Simulation summary

1. ZnB₄N₄ in P31m, trigonal: r²SCAN formation enthalpy -1.10 eV per atom
2. CoRh2 in P-6m2: r²SCAN formation enthalpy 0.02 eV per atom
3. Lu2Ni2O7 in Fd-3m: r2SCANh formation enthalpy -2.29 eV per atom
4. W₂Au₂C in R3̄m, rhombohedral: r²SCAN formation enthalpy 0.12 eV per atom